* GaBAs$_{2}$ (I-42d, No. 122): HSE06 hybrid DFT theoretical widest gap near the Fermi level 1.492 eV, theoretical gap between filled and empty levels 1.492 eV